1. hydroxylated α-Al2O3(0001) (15.3 bridging OH/nm²), surface Al atom (bonded to 5 O; 1.4 Å below the adsorbate-free surface's top heavy atom) beside the adsorbed product of the step O-H* + WF6 → O-WF5* + HF, adsorption density 0.73 nm⁻²: PBEsol ΔSCF on r2SCAN+rVV10 geometries (remark: its lab check passed, but had no case like this; the product may have lower forms) core-level Al 2p3/2 binding-energy shift (relative to the substrate's own line) 0.39 eV